Calculated properties

Formula & Symmetry & System & Functional & Remark & Result \\
\hline
(10-13) hexagonal Y2PtAs2 surface & #194 & - & r²SCAN & - & surface energy σ 1.1 J/m^2 \\
monoclinic Hf2Ni5N & #6 & - & r²SCAN & - & crystal density 11.45 g/cm³; formation energy with respect to competing phases 89 meV per atom; atomisation energy per atom 5.75 eV/atom; Fermi-level density of states 0.55 per eV per atom \\
rhombohedral ordered Mg0.125Hg0.875Te & #160 & - & r2SCAN+rVV10 & - & formation energy per atom -0.3 eV/atom \\
Zr8CoPd8Pb7Bi & R3m & (11-20) surface & r²SCAN & - & surface energy σ 1.4 J/m^2 \\
orthorhombic YZn2 & #74 & - & r²SCAN & - & rigidity modulus 46 GPa; Young's modulus (Y) 115 GPa \\
monoclinic GeTeS & #14 & - & r²SCAN & - & formation energy per atom -0.2 eV/atom \\
triclinic CaMnHf2Se6 & #2 & - & r²SCAN & - & magnetic moment 0.0 μ_B/atom \\
ZrTiMn2 & Fm-3m & - & r²SCAN & - & largest local moment 3.22 Bohr magnetons; magnetisation μ0M 0.66 T; spin polarization ratio at the Fermi energy (absolute value) 63 % \\
orthorhombic Hf2VN4 & #62 & - & r2SCAN+rVV10 & the magnetic order is undecided & largest local moment 0.69 Bohr magnetons; magnetisation μ0M 0.14 T; spin polarization ratio at the Fermi energy (absolute value) 73 %; energy by which FM order is favored over the best competing order 2 meV per magnetic atom \\
orthorhombic BaMn3S4 & #62 & - & r²SCAN & - & magnetic moment 0.0 μ_B/atom \\
triclinic Cu3RuO4 & #2 & - & r2SCANh & - & mean atomic volume 12 Å3/atom \\
hexagonal Hf2Mn3Si & #194 & - & r²SCAN & the magnetic order is undecided & magnetic moment 0.2 μ_B/atom \\
Fe4S3 & P63 & - & r2SCAN+rVV10 & - & formation energy per atom -0.4 eV/atom \\
Ti3Mo2C3N2 & P63/mmc & - & r2SCAN, at 300 K with vibrations & - & vibrationally corrected r²SCAN volume at room temperature 9.99 Å3/atom \\
monoclinic Cu3HgS8 & #12 & - & r2SCAN+rVV10 & - & calculated band gap 0.0 eV \\
trigonal Be4P2Te & #156 & - & r2SCAN+rVV10 & - & magnetic moment 0.0 μ_B/atom \\
hexagonal Ni2Cr2Se5 & #194 & - & r2SCAN+rVV10 & - & mean atomic volume 18 Å3/atom \\
monoclinic Ni2Pd7Te & #12 & - & r²SCAN & - & mean atomic volume 15 Å3/atom \\
Fe2ZnAl3 & I4122 & (102) surface & r²SCAN & - & work function Φ 4.4 eV \\
trigonal MgTi(BO3)2 & #163 & - & r2SCAN+U & - & formation energy per atom -3.0 eV/atom \\
trigonal Sc2CHF & #156 & - & r2SCAN+rVV10 & - & magnetic moment 0.0 μ_B/atom \\
monoclinic YMnBO5 & #15 & - & r2SCAN+U & - & formation energy per atom -2.8 eV/atom \\
hexagonal LaPd2Al3 & #191 & - & r²SCAN & - & compression modulus 113 GPa \\
(111) monoclinic V4Rh surface & #12 & - & r²SCAN & - & surface energy σ 2.8 J/m^2 \\